Calculated properties

## amorphous SiO2 with 4.1 OH/nm², reaction [C2H5O]* + MoO2Cl2 → Cl* + [C2H5O]MoO2Cl at a full inhibitor layer of ethanol (bound by EtOH + OH* → C2H5O* + H2O; 3.4 per nm²), 1.45 nm² cell, gas at 10 Pa
transition-state theory on optB88-vdW//r²SCAN+rVV10 results
remark: not checked against measurements; an unconfirmed saddle; one patch of a glass that a learned potential made; the slab has a lower form; with estimated vibrations
log10 of the net rate per site in s⁻¹, ignoring competing reactions (250 °C): -5.7
log10 of the net rate per site in s⁻¹, ignoring competing reactions (400 °C): -4.7
log10 of the net rate per site in s⁻¹, ignoring competing reactions (550 °C): -4.0